Computed values

Formula  Space group  Case  Functional  Remark  Result
cubic Si  Fd-3m  Be on Si's site at the perfect screw dislocation, Burgers vector 1/2⟨110⟩, line along ⟨110⟩, core structure: glide set, reconstructed with a double period, one defect per 15.4 Å of line  HSE06 on r2SCAN geometries  the same calculation in r2SCAN missed its lab check  binding energy to the dislocation (positive if they attract, Fermi level at mid-gap, charge -1 at the core and -2 in the bulk) 0.47 eV; binding energy to the dislocation (positive if they attract, charge 0) 1.00 eV; binding energy to the dislocation (positive if they attract, charge -1) 0.64 eV; binding energy to the dislocation (positive if they attract, charge -2) 0.30 eV
GaAs  F-43m  C on Ga's site at the Ga core of the perfect 60° dislocation, Burgers vector 1/2⟨110⟩, line along ⟨110⟩, glide plane (111), core structure: glide set, with a 5/7 ring and a single period, one defect per 16.0 Å of line  HSE06 on r2SCAN geometries  the same calculation in r2SCAN missed its lab check in Si  binding energy to the dislocation (positive if they attract, Fermi level 0.17 eV above the valence band) 1.31 eV; binding energy to the dislocation (positive if they attract, Fermi level 1.08 eV above the valence band) 2.53 eV
hexagonal SiC  P6_3mc  Be on Si's site at the Si core of the basal 90° Shockley partial, 4H polytype, Burgers vector 1/3⟨1-100⟩, line along ⟨11-20⟩, glide plane (0001), core structure: glide set, with the double-period reconstruction, one defect per 12.3 Å of line  HSE06 on r2SCAN geometries  the same calculation in r2SCAN missed its lab check in Si  binding energy to the dislocation (positive if they attract, Fermi level at mid-gap, charge 0 at the core and -2 in the bulk) 2.12 eV; binding energy to the dislocation (positive if they attract, charge 0) 3.88 eV; binding energy to the dislocation (positive if they attract, charge -1) 1.89 eV; binding energy to the dislocation (positive if they attract, charge -2) 0.31 eV